Simulation summary

Q: What does r²SCAN give for NaAg7Cr8Zr8S32 in Fmm2, No. 42?
A: The volume is 20.7 Å³/atom.

Q: What does r2SCAN+rVV10 give for YCu2Ga3 in C2/m, No. 12?
A: The volume is 16.4 Å³/atom.

Task: estimate the r²SCAN result for La2MgNi2 in P4/mbm, No. 127.
Answer: volume 22.7 Å³/atom

Task: estimate the r²SCAN result for Ni3Cu2Al in P-3m1.
Answer: volume 11.1 Å³/atom